crystal & case & functional & remark & result \\
\hline
N dangling bond (two Si back-bonds) carrying added H in the interface region of Si₃N₄ on polar Al₀.₂₅Ga₀.₇₅N & 3.3 Å into amorphous Si₃N₄ from interface 1 (metal-polar Al₀.₂₅Ga₀.₇₅N(0001)/Si₃N₄) & DFT (r2SCAN) & one site in one model; the defect moves or rebonds away from this site; a lower structure may be missing; not checked against measurements & E_bind(H) (isolated-atom reference, exothermic positive, E_F at midgap of Al₀.₂₅Ga₀.₇₅N) 3.71 eV; E_b vs. free H atom (E_F = E_c of Al₀.₂₅Ga₀.₇₅N, > 0 if bound) 2.26 eV \\
B on Si's site with added H near the interface of pseudomorphic Si0.75Ge0.25 on Si(001) & distance from interface 1 into the Si: 3.4 Å & HISS & one site in one model; not checked against measurements & hydrogen binding energy referenced to the free atom (Fermi energy at the Si₀.₇₅Ge₀.₂₅ valence-band maximum, positive if favourable) 2.28 eV; E_bind(H) (isolated-atom reference, exothermic positive, E_F at midgap of Si₀.₇₅Ge₀.₂₅) 1.70 eV; E_b vs. free H atom (E_F = E_c of Si₀.₇₅Ge₀.₂₅, > 0 if bound) 1.11 eV \\
V_N–H complex near the Si₃N₄/polar GaN interface & 1.4 Å from the Si₃N₄/Ga-face GaN(0001) interface (interface 1), on the GaN side & DFT (r2SCAN) & one site in one model; the passivant doesn't stay bonded at the defect; its depth differs with its charge; not checked against measurements & energy gain on capture of a free H atom (positive if bound) without change of the charge state +2 4.07 eV; hydrogen binding energy referenced to the free atom (Fermi energy at the GaN valence-band maximum, positive if favourable) 3.93 eV; E_bind(H) (isolated-atom reference, exothermic positive, E_F at midgap of GaN) 2.75 eV \\
In on Si's site with added H near the interface of Si3N4 on Si(001) & 3.9 Å into the Si from interface 1 & hybrid DFT (HSE06) & one site in one model; not checked against measurements & energy gain on capture of a free H atom (positive if bound) without change of the charge state 0 3.17 eV; binding energy referenced to a single H atom in vacuum (p-type limit with E_F at the Si VBM, positive for exothermic binding) 2.75 eV; dissociation energy to release a free H atom with the Fermi level at midgap of Si (positive if bound) 2.78 eV; dissociation energy to release a free H atom with the Fermi level at the CBM of Si (positive if bound) 2.22 eV \\